DFT results

Mg4Zr in I4/mmm, #139 by r2SCAN meta-GGA -> ε_2 at 3 eV excluding the intraband (Drude) term 9.2, ε_2 at 5 eV excluding the intraband (Drude) term 1.9